When stannite CdCu2SiTe4 (space group No. 121) is calculated with HSE06, the calculated energy gap is 1.32 eV.